Calculated properties

## wurtzite AlN in P63mc, P on N's site, charge +4, atom: N with 1 P at 1.76 Å and 3 Al at 1.87 to 1.98 Å, 1.8 Å from the defect
r²SCAN ΔSCF results
remark: such values missed their lab check; metastable, as the same atoms form a lower defect
final-state (screening) part of the N 1s shift (relative to the perfect crystal): -0.27 eV